Calculated properties

At the AM05 level, Zr substituting for Sc in Sc2BC2 (space group I4/mmm) (1 in 10) shows an electronic DOS in a window of about ±0.4 eV centered on the Fermi energy of 0.347 states/eV per atom.